Within RPBE, a single oxygen adatom on a bare NiAl(110) surface (remark: the same calculation in r2SCAN+rVV10 missed its lab check on barriers) is found to have a hopping barrier along the easiest diffusion direction of 0.903 eV.

Within DD-PBE0 on HSE06 geometries, the S–As complex (S_O–As_Si) in alpha-quartz SiO2 (charge 0, spin 1/2, about C1 symmetry, nucleus: O with 1 Si at 1.63 Å and 1 As at 1.79 Å, 4.02 Å from the atom with the most spin) is found to have an isotropic hyperfine interaction with the oxygen-17 nucleus of -103 MHz, a uniaxial hyperfine constant b of the oxygen-17 nucleus (A∥ = a + 2b) of -32.0 MHz, a ¹⁷O CQ of -6.49 MHz and a Voronoi spin population of the atom of 0.180 electrons.

Within r²SCAN ΔSCF on r²SCAN+rVV10 geometries, a C atom (in C5H5Zr; bonded to H, 2 C and Zr; one of 5 alike) of the adsorbed product of the step O-H* + (O)2Zr(C5H5)(NMe2)* → (O)3Zr(C5H5)* + HNMe2 (earlier: ZrCp(NMe2)3 binds at O-H and loses NMe2 as HNMe2, then the grafted group loses NMe2 as HNMe2 to another O-H) on hydroxylated monoclinic ZrO2(-111), with 4.5 bridging OH per nm² (coverage 0.75 per nm²) (remark: its lab check passed, but had no case like this; the product may have lower forms) is found to have a C 1s binding energy (referenced to the vacuum level of the adsorbate-free surface, calibrated to one measured line) of 289.54 eV.

diffusion of the Ru self-interstitial along the coincidence interface of RuAl(110) with O-terminated α-quartz SiO2(0001) (matched at 10:6 surface cells, rotated by 0°, SiO2 strained by 1.1% and -1%) was studied in RPBE (remark: the same calculation in r2SCAN missed its lab check; an idealized interface; the defect's lowest form includes an antisite, and might come apart; not relaxed in its magnetic state; the interface was relaxed in a higher electronic state), where its segregation energy referenced to the identical defect in bulk RuAl (negative values favor segregation) equals -3.96 eV.